Mn (P6_3/mmc), neutral vacancy (site 2 of 2), calculated in a cell of 36 atoms
functional: DFT (PBEsol)
N(E) within ~0.4 eV of E_F: 1.379 states/eV per atom

Ti2TaNbO8 (Cm), Cl replacing O (site 1 of 8), 1 out of 32
functional: N12
N(E) within ~0.4 eV of E_F: 0.491 states/eV per atom

WMo3Ru12 (P-6m2)
functional: r2SCAN-L
N(E) within ~0.4 eV of E_F: 1.020 states/eV per atom

ZrTi3Mn2 (P4/mmm), Co replacing Mn, doped with 25% cobalt
functional: DFT (PBEsol)
N(E) within ~0.4 eV of E_F: 1.021 states/eV per atom

β-W, substitutional Cd impurity (14-fold site), 1 out of 32
functional: optB86b-vdW
N(E) within ~0.4 eV of E_F: 0.479 states/eV per atom

Y2IrPd3Ga4 (P-4m2)
functional: optB88-vdW
N(E) within ~0.4 eV of E_F: 0.550 states/eV per atom

V7Cr (I4/mmm), Nb replacing Cr, 1 out of 4
functional: HSE12
remark: doubtful: the cell isn't fully relaxed
N(E) within ~0.4 eV of E_F: 0.929 states/eV per atom

TiPt6In (P4/mmm), neutral interstitial N, calculated in a cell of 32 atoms
functional: DFT (PBEsol)
N(E) within ~0.4 eV of E_F: 0.484 states/eV per atom

CaZnSi (P6_3/mmc)
functional: r2SCAN-L
remark: doubtful: the average over energy may be far from the value at the Fermi level itself, and can even change the other way
N(E) within ~0.4 eV of E_F: 0.258 states/eV per atom

SrCu3O4 (Pm-3n), neutral O vacancy, 32-atom cell
functional: vdW-DF-cx
N(E) within ~0.4 eV of E_F: 0.416 states/eV per atom

CrAl3 (I4/mmm)
functional: vdW-DF
N(E) within ~0.4 eV of E_F: 0.415 states/eV per atom
largest atomic spin magnetic moment: 2.235 μB

Sc6Ga2N (Fm-3m), Ge replacing Ga, 1 out of 8
functional: DFT-LDA
N(E) within ~0.4 eV of E_F: 0.890 states/eV per atom